Simulation summary

1. PdCuV$_{6}$ (Pm$\bar{3}$): PBEsol (remark: without LO-TO splitting) maximum zone-center phonon frequency (no LO-TO splitting) 284 cm-1
2. CaN$_{6}$ (Fddd): optB88-vdW (remark: doubtful: it includes the strain energy of another functional's geometry) formation enthalpy -0.29 eV atom⁻¹; vs experimental value: formation enthalpy 14 kJ/mol (orthorhombic)
3. Mg3BN3 (P63/mmc): r2SCAN total (electronic + ionic) dielectric constant 8.7
4. wurtzite cadmium sulfide, (11$\bar{2}$0) biaxial strain, ε = +1%: HSE06 theoretical lowest direct band-gap energy E$_{dir}$ 2.067 eV; vs experimental value: unstrained CdS (P63mc): band gap 2.4 eV (295 K)
5. VNb$_{2}$N$_{3}$ (Amm2): r2SCAN DOS within ~0.2 eV of E$_{F}$ 0.136 states/eV per atom
6. MgCaCs$_{2}$Sb$_{2}$ (P$\bar{4}$m2): r2SCAN theoretical VBM–CBM gap 1.60 eV
7. SnHgCu$_{2}$Te$_{4}$ (I$\bar{4}$2m), (001) biaxial strain, ε = +1.5%: LDA volume 28.7 Å³ per atom
8. WLu$_{6}$S$_{12}$ (R$\bar{3}$): PBEsol (remark: without LO-TO splitting) maximum zone-center phonon frequency (no LO-TO splitting) 414 cm-1